Calculations on Na6AsPS8 in Pm with DFT (PBEsol) yield a reflectivity at 589 nm of 14.22 %, a n(589 nm) of 2.211, an extinction coefficient at 589 nm of 0.004, a n(193 nm) of 1.810 and an extinction coefficient at 193 nm of 1.410.
Calculations on TaSn3Te4S2Se2 in Pm with DFT (r2SCAN) yield a reflectivity at 589 nm of 35.38 %, a n(589 nm) of 3.240, an extinction coefficient at 589 nm of 1.441, a n(193 nm) of 1.472 and an extinction coefficient at 193 nm of 2.315.